Calculated properties

compound  symmetry  system  functional  total spin-up minus spin-down population of the Mn atoms [electrons]  total spin-up minus spin-down population of the O atoms [electrons]  total spin-up minus spin-down population of the Ti atoms [electrons]
rutile TiO2  P42/mnm  Mn on Ti's site, charge 0, spin 3/2, about D2h symmetry  DD-PBE0 on HSE06 geometries  2.83  0.11  0.06